Simulation summary

DFT-r2SCAN predicts that HfTiGe2O8 [I-4] (1/1 superlattice) (remark: doubtful) has a hole mass (harmonic mean over directions) of 1.561 m_e.
DFT-HSE06 gives ordered Sr0.5Ca0.5O [P-3m1] (3/3 superlattice) a hole mass (harmonic mean over directions) of 1.051 m_e.
LDA (VWN) gives CsRbAgCuTe2 [P3m1] (1/1 superlattice) (remark: doubtful: the gap is so narrow that the bands may be inverted) a hole mass (harmonic mean over directions) of 0.092 m_e.
DFT-HSE06 gives Sr2MgH6 (strontium magnesium hydride) [P-3m1] (remark: doubtful) a hole mass (harmonic mean over directions) of 0.846 m_e.
DFT-PBEsol predicts that ZnSiSbAs [C2] (3/3 superlattice) has a hole mass (harmonic mean over directions) of 0.233 m_e.
SCAN gives Pb2H2O2ClBr [P3m1] a hole mass (harmonic mean over directions) of 1.748 m_e and a median energy of the optical transitions of 6.251 eV.
mBJ gives ScSeF [P4/nmm] a hole mass (harmonic mean over directions) of 0.519 m_e.
DFT (LDA) predicts that Sr2Ag2Bi2Se3S3 [P-1] (2/2 superlattice) (remark: doubtful) has a hole mass (harmonic mean over directions) of 1.215 m_e.
DFT-r2SCAN gives RbScSeS [Pc] (2/2 superlattice) (remark: doubtful) a hole mass (harmonic mean over directions) of 0.556 m_e.
LAK predicts that CsPbP (cesium lead phosphide) [R3m] has a hole mass (harmonic mean over directions) of 0.523 m_e.
Measurements on GaAs (zinc blende, F-43m) find a hole mass of 0.5 m_e. DFT-PBEsol predicts that wurtzite gallium arsenide [P63mc] has a hole mass (harmonic mean over directions) of 0.079 m_e.
DFT-r2SCAN predicts that CsRbHfF4Br2 [P2/m] (2/2 superlattice) (remark: doubtful) has a hole mass (harmonic mean over directions) of 4.598 m_e.
DFT-PBEsol gives Cs2SnGeI6 [R3m] (2/2 superlattice) (remark: doubtful: the gap is so narrow that the bands may be inverted) a hole mass (harmonic mean over directions) of 0.022 m_e.
DFT-r2SCAN predicts that MgMnMo2O8 (magnesium manganese molybdenum oxide) [P-1] (2/2 superlattice) (remark: not the ground state; doubtful) has a hole mass (harmonic mean over directions) of 4.355 m_e.
HSE06+D3 gives YLuH2ClI3 [P3m1] (2 + 2 superlattice) a hole mass (harmonic mean over directions) of 1.304 m_e.
DFT-HSE06 gives KCuC2 (potassium copper carbide) [P42/mmc] (remark: doubtful) a hole mass (harmonic mean over directions) of 1.183 m_e.
optB88-vdW predicts that Lu2H2ClI3 [P3m1] has a hole mass (harmonic mean over directions) of 1.089 m_e.
DFT-r2SCAN gives yttrium fluorosulfide (YSF) [C2/m] (remark: doubtful) a hole mass (harmonic mean over directions) of 1.120 m_e.
DFT-r2SCAN predicts that Fe4Ti2SiGe [P4/mmm] (1/1 superlattice) has a hole mass (harmonic mean over directions) of 0.441 m_e.
PBEsol+D3(BJ) gives RbKAuP (rubidium potassium gold phosphide) [Ama2] (remark: doubtful) a hole mass (harmonic mean over directions) of 1.493 m_e.
DFT (LDA) predicts that Cs2Al2BiAsH2 [P3m1] (1/1 superlattice) (remark: doubtful: the gap is so narrow that the bands may be inverted) has a hole mass (harmonic mean over directions) of 0.180 m_e.
PBEsol+D3(BJ) gives ordered La2Se1.5S1.5 [Pm] (1/1 superlattice) a hole mass (harmonic mean over directions) of 0.761 m_e.
DFT-PBEsol gives Ag2Au2SnGeO4 [C2] (1/1 superlattice) a hole mass (harmonic mean over directions) of 0.411 m_e.
mBJ predicts that K6OS2 [P-3m1] (remark: doubtful) has a hole mass (harmonic mean over directions) of 6.275 m_e.